1. Co2AgCu2In [P3m1]: MS-B86bl calculated band-gap energy 0.00 eV